CdTeO3 (Pbca), temperature: 300, mass of: Cd, mass: 24.3 / Boltzmann equation in r2SCAN, with Cd's mass set to 24.3 / mean relative phonon linewidth at 300 K (BTE, r2SCAN, one element's mass changed) 3.70 % / wave-like tunneling fraction of the lattice thermal conductivity at 300 K from the Boltzmann transport equation in r2SCAN with the mass of one element altered 33.67 % / r2SCAN BTE 4ph share of heat-carrying phonon scattering at T = 300 K with mass substitution on one element 11.0 % / κ-weighted median phonon MFP at 300 K with mass substitution on one element (Boltzmann transport, r2SCAN meta-GGA) 32.1 nm
HgCaSi (No. 216), temperature: 300, mass of: Hg, mass: 112.4 / Boltzmann equation in r2SCAN+rVV10, with Hg's mass set to 112.4 / mean relative phonon linewidth at 300 K (BTE, r2SCAN, one element's mass changed) 5.40 % / wave-like tunneling fraction of the lattice thermal conductivity at 300 K from the Boltzmann transport equation in r2SCAN with the mass of one element altered 5.40 % / r2SCAN BTE 4ph share of heat-carrying phonon scattering at T = 300 K with mass substitution on one element 19.8 % / κ-weighted median phonon MFP at 300 K with mass substitution on one element (Boltzmann transport, r2SCAN meta-GGA) 19.3 nm
Ac₂Ge₂O₇ (No. 14), temperature: 300, mass of: O, mass: 32.0 / Boltzmann equation in r2SCAN, with O's mass set to 32 / mean relative phonon linewidth at 300 K (BTE, r2SCAN, one element's mass changed) 2.11 % / wave-like tunneling fraction of the lattice thermal conductivity at 300 K from the Boltzmann transport equation in r2SCAN with the mass of one element altered 21.22 % / r2SCAN BTE 4ph share of heat-carrying phonon scattering at T = 300 K with mass substitution on one element 6.2 % / κ-weighted median phonon MFP at 300 K with mass substitution on one element (Boltzmann transport, r2SCAN meta-GGA) 16.7 nm
RuNi₂Zr₂GdSb₃ (No. 156), temperature: 300, mass of: Gd, mass: 91.2 / Boltzmann equation in r2SCAN, with Gd's mass set to 91.2 / mean relative phonon linewidth at 300 K (BTE, r2SCAN, one element's mass changed) 0.60 % / wave-like tunneling fraction of the lattice thermal conductivity at 300 K from the Boltzmann transport equation in r2SCAN with the mass of one element altered 2.03 % / r2SCAN BTE 4ph share of heat-carrying phonon scattering at T = 300 K with mass substitution on one element 6.6 % / κ-weighted median phonon MFP at 300 K with mass substitution on one element (Boltzmann transport, r2SCAN meta-GGA) 30.0 nm
AlRa₃N₃ (No. 176), temperature: 300, mass of: Al, mass: 69.7 / Boltzmann equation in r2SCAN, with Al's mass set to 69.7 / mean relative phonon linewidth at 300 K (BTE, r2SCAN, one element's mass changed) 3.70 % / wave-like tunneling fraction of the lattice thermal conductivity at 300 K from the Boltzmann transport equation in r2SCAN with the mass of one element altered 6.17 % / r2SCAN BTE 4ph share of heat-carrying phonon scattering at T = 300 K with mass substitution on one element 7.0 % / κ-weighted median phonon MFP at 300 K with mass substitution on one element (Boltzmann transport, r2SCAN meta-GGA) 32.3 nm
chalcopyrite SnCdAs₂, temperature: 300, mass of: As, mass: 16.0 / Boltzmann equation in r2SCAN, with As's mass set to 16 / mean relative phonon linewidth at 300 K (BTE, r2SCAN, one element's mass changed) 0.64 % / wave-like tunneling fraction of the lattice thermal conductivity at 300 K from the Boltzmann transport equation in r2SCAN with the mass of one element altered 0.86 % / r2SCAN BTE 4ph share of heat-carrying phonon scattering at T = 300 K with mass substitution on one element 20.6 % / κ-weighted median phonon MFP at 300 K with mass substitution on one element (Boltzmann transport, r2SCAN meta-GGA) 287.0 nm
Pr₃Ba₂As₄Br (No. 166), temperature: 300, mass of: Ba, mass: 173.0 / Boltzmann equation in r2SCAN+rVV10, with Ba's mass set to 173 / mean relative phonon linewidth at 300 K (BTE, r2SCAN, one element's mass changed) 0.82 % / wave-like tunneling fraction of the lattice thermal conductivity at 300 K from the Boltzmann transport equation in r2SCAN with the mass of one element altered 2.78 % / r2SCAN BTE 4ph share of heat-carrying phonon scattering at T = 300 K with mass substitution on one element 15.8 % / κ-weighted median phonon MFP at 300 K with mass substitution on one element (Boltzmann transport, r2SCAN meta-GGA) 22.4 nm
AgScSe2 (P3m1), temperature: 300, mass of: Ag, mass: 27.0 / Boltzmann equation in r2SCAN, with Ag's mass set to 27 / mean relative phonon linewidth at 300 K (BTE, r2SCAN, one element's mass changed) 26.3 %